Compound & Space group & System & Functional & Result & experiment \\
\hline
orthorhombic Sb₂Te₃ & Pnma, No. 62 & - & r2SCAN+D3(BJ) & formation energy from the elements -0.10 eV atom⁻¹ & Sb2Te3 (rhombohedral, R-3m): formation enthalpy = -56.5 kJ/mol (298 K) \\
monoclinic As₂Se₃ & P2₁/c, No. 14 & ε_biax = +2.25% in the (010) plane & HSE06+D3(BJ) & theoretical minimum vertical band gap 2.252 eV & unstrained As2Se3 (phase not stated): smallest direct gap = 2.0 eV (single crystal, 300 K, optical absorption) \\